Computed values

| compound | space group | system | functional | result | lab value |
|---|---|---|---|---|---|
| Ga5AlAs6 | P3m1 | -1.6% uniaxial strain along [1-100] | DFT-PBE | cell volume per atom 23.7 A^3/atom | - |
| CsCl-type RuSi | - | -0.8% biaxial strain in the (001) plane | DFT-PBEsol | ρ 8.811 g/cc; mean distance to the closest neighbouring atom 2.510 Å; minimum distance from Ru to its nearest neighbors 2.510 Å; maximum first-shell Ru–neighbour separation r_max 2.510 Å; ε_zz (z normal to the (001) plane) 0.473 % | unstrained RuSi (β, B2, Pm-3m): density 8.5 g/cm³ |
| Ca3AsSb | Pm-3m | +2.4% uniaxial strain along [110] | rSCAN | strain energy per atom 2.880 meV/atom; uniaxial stress σ (positive in tension) 1.236 GPa | - |
| O4SiTi | Pmma | - | hybrid DFT (HSE06) | calculated E_g^dir 4.948 eV | - |
| CoPt4Pd3Si8 | Pm | +2.4% uniaxial strain along [100] | DFT (r2SCAN) | cell volume per atom 14.6 A^3/atom | - |
| AlTa | P-6m2 | - | PET-OMat-S (machine-learned potential) | E_f -0.17 eV per atom | AlTa (phase not stated): formation enthalpy -19.2 kcal/mol (298 K) |
| AgAlCu | P3m1 | - | DFT-PBEsol | cell volume per atom 14.5 A^3/atom | - |
| GeSi5 | P3m1 | +2.25% biaxial strain in the (0001) plane | Tersoff (force field) | softest optical mode frequency at q = 0 (negative if unstable) 112.5 cm⁻¹ | - |